Formula; Symmetry; Case; Functional; Workfunction [eV]
Sn2Ge2Se5O3; -; 2D sheet; r2SCAN; 5.44
ZrTa2N3; P-62m; (10-10) slab, 4.6 Å thick film; r2SCAN; 4.83